Simulation summary

[r2SCAN meta-GGA] LaNb3O9 (lanthanum niobium oxide) [P2_1/m, No. 11], (0 0 1)-oriented surface, terminated by 2 O over La: outward relaxation of surface O atoms relative to the slab center = 0.02 Å
[HSE06 hybrid DFT] Bi2Te3 (bismuth telluride) [Pnma, No. 62]: calculated energy band gap of an isolated layer = 1.55 eV
[r2SCAN+rVV10 with HSE06 band edges] ScI3 (scandium iodide) [R-3, No. 148], interstitial Cu (remark: further charges may be stable): number of unpaired electrons (q = +2) = 1, number of unpaired electrons (q = +1) = 0.00, number of unpaired electrons (q = 0) = 1
[r2SCAN meta-GGA] Zr4GaSi (zirconium gallium silicide) [I422, No. 97], (1 0 1)-oriented surface, terminated by Zr over Si: workfunction = 3.37 eV